Simulation summary

At the r2SCAN level, triclinic In2SnS (space group P1, triclinic) shows a ΔH_f of -0.2 eV atom⁻¹.
At the PBEsol level, tetragonal Co5Al (space group P4/mmm, tetragonal) shows a ΔH_f of -0.1 eV atom⁻¹.
At the PBEsol level, HfNbMoS6 (space group R3) (remark: not the ground state; doubtful: it includes the strain energy of another functional's geometry) shows a ΔH_f of -1.1 eV atom⁻¹.
According to MACE-MPA-0 (machine-learned potential), monoclinic AgAuIn3 (space group P2/m, monoclinic) has a ΔH_f of -0.1 eV atom⁻¹.
According to rev-vdW-DF2, BiNS2Cl6 (space group Immm) has a ΔH_f of -0.4 eV atom⁻¹.
According to r2SCAN, tetragonal Y3PdZn2 (space group P4/mmm, tetragonal) has a ΔH_f of -0.6 eV atom⁻¹.
According to LDA, tetragonal VPt (space group P4/mmm, tetragonal) has a ΔH_f of -0.6 eV atom⁻¹.
At the r2SCAN level, Ag2Zn2AlGaTe6 (space group P1) shows a ΔH_f of -0.4 eV atom⁻¹.